1. the gas-phase ligand exchange WHCl4 + SiH4 → WH2Cl3 + SiH3Cl: CCSD(T)//ωB97X-D3(BJ) (ωB97X-V for some structures) (remark: not checked against measurements; strong spin-orbit coupling is left out; its basis overbinds saddles with such heavy atoms, so the barrier is probably too low) enthalpic barrier at 298 K from infinitely separated reactants along the doublet reaction path 38.9 kJ mol⁻¹
2. gas-phase ligand-exchange reaction ZnCl2 + SiH(CH3)3 → ZnHCl + SiCl(CH3)3: CCSD(T)//ωB97X-D3(BJ) (remark: not checked against measurements) ΔH_rxn at 298 K 3.9 kJ mol⁻¹